Computed values

| Crystal | Space group | Functional | Remark | Formation energy [eV per atom] |
|---|---|---|---|---|
| Ru$_2$CoPtSi$_8$ | R3m, no. 160 | LDA | doubtful: it includes the strain energy of another functional's geometry | -0.44 |
| Pb$_2$HfTiO$_6$ | Pmm2, no. 25 | PBE | - | -2.38 |